DFT results

Within r2SCAN, a Ga atom (bonded to 4 O; to 5 O without the defect; 2.34 Å from the defect) at an O vacancy (charge 0; the missing O was bonded to 1 In, 2 Ga and 1 Zn; nearest metals Zn at 1.5 Å, Ga at 1.7 Å, Ga at 2.3 Å, In at 2.4 Å and Ga at 3.7 Å) in reduced-density amorphous InGaZnO4 (ρ = 5.53 g cm⁻³) (remark: not checked against measurements; a learned potential made the glass; with the core hole its sign may differ) is found to have a Ga 1s BE shift (initial state only) vs. mean Ga BE of the defect-free film of 0.07 eV and a defect-induced initial-state shift in the Ga 1s binding energy of the same atom of 0.23 eV.